Simulation summary

Compound  Case  Functional  Remark  a-axis soft-mode frequency [cm-1]  Soft-mode frequency (E ∥ b) [cm-1]  Frequency of the c-polarised soft phonon [cm-1]  Soft-mode fraction of the ionic dielectric constant along a  Soft-mode fraction of the ionic dielectric tensor component ε$_{ion}$,bb  Soft-mode dielectric strength normalised to the sum over all polar phonons (E ∥ c)
rutile (101) TiO$_{2}$/SiO$_{2}$ SL  alternating 2 and 2 cation planes, zero stress, space group P21/c, ideal rutile axes  DFT (LDA)  the same calculation in r2SCAN+rVV10 missed its lab check; undoped rutile TiO2 comes out much too soft  153  181  296  0.17  0.22  0.15
Cd-alloyed SrTiO$_{3}$ perovskite with 1 Cd on the Sr sublattice per 4 formula units  stress-free, space group Cm, pseudocubic axes a ≤ b ≤ c  r2SCAN+rVV10  this method missed its lab check; functionals disagree on how polar it is; the cell is polar, so this may be a frozen ferroelectric's response; omits the quantum motion that keeps real SrTiO3 non-polar  29  97  79  0.98  0.19  0.42
anatase TiO2  (112) film at +0.5% biaxial strain, space group C2/c, the ideal anatase cell's axes a ≤ b  r2SCAN+rVV10  this method missed its lab check; r2SCAN+rVV10 missed a lab check of how strain shifts anatase's soft mode  236  236  337  0.43  0.43  1
perovskite polymorph of SrSnO$_{3}$  Pnma phase, (001) film biaxially strained by +2%, pseudocubic setting with a ≤ b  DFT-PBEsol  the same calculation in r2SCAN+rVV10 missed its lab check; r2SCAN+rVV10 missed a lab check of how strain shifts anatase's soft mode  143  143  131  0.16  0.16  0.39
rutile-phase TiO$_{2}$  fully strained epitaxial (101) film on MoO$_{2}$, P1 phase, ideal rutile axes  DFT (LDA)  the same calculation in r2SCAN+rVV10 missed its lab check; r2SCAN+rVV10 missed a lab check of how strain shifts anatase's soft mode; undoped rutile TiO2 comes out much too soft  108  98  108  0.58  0.24  0.44
anatase polymorph of TiO$_{2}$ with substitution of 1 Ti by Sc and 1 O by F in every 8 formula units  lowest arrangement found, stress-free, space group Cmm2, the ideal anatase cell's axes a ≤ b  DFT-PBEsol  the same calculation in r2SCAN+rVV10 missed its lab check  67  70  341  0.12  0.15  0.57
perovskite polymorph of BaSnO$_{3}$  (001) film at 0% biaxial strain, space group Pm-3m, pseudocubic axes a ≤ b  r2SCAN+rVV10  this method missed its lab check; r2SCAN+rVV10 missed a lab check of how strain shifts anatase's soft mode  135  135  135  0.33  0.33  0.33
anatase-phase TiO$_{2}$ with tantalum substituting for 4 of the titanium atoms and 1 titanium vacancy in 16 formula units  most stable of the configurations tested, unstressed P$\bar{4}$m2 structure, axes as in ideal anatase with a ≤ b  r2SCAN+rVV10  this method missed its lab check; functionals disagree on whether it's polar  52  52  308  0.19  0.19  0.34